Computed values

| Formula | Symmetry | System | Theory | Conduction-band effective mass [m_e] | measured |
|---|---|---|---|---|---|
| ordered In$_{0.5}$Ga$_{0.5}$AlO$_{3}$ | R3 | 2.5 GPa | WC | 0.29 | - |
| Be$_{3}$Na$_{2}$S$_{4}$ | P$\bar{6}$m2 | +1.2% biaxial strain parallel to (0001) | rSCAN | 0.55 | - |
| TiSiC$_{2}$ | P3m1 | +1.5% biaxial strain parallel to (0001) | optB88-vdW | 0.88 | - |
| PbCsClBr$_{2}$ | P4/mmm | uniaxial strain ∥ [100]: -4.5%, transverse dimensions constant | LDA | 0.14 | - |
| cubic LaAlO3 | Pm-3m | +1.5% uniaxial strain along [110] | GGA-PBE | 0.57 | - |
| AlScLu$_{2}$O$_{6}$ | P$\bar{6}$m2 | - | GGA-PBEsol | 0.85 | - |
| Pb2CaMoO6 | Fm-3m | - | SCAN | 0.75 | - |
| dizinc stannate | Pbam | - | LAK | 0.23 | Zn2SnO4 (Fd-3m): electron mass = 0.23 m_e |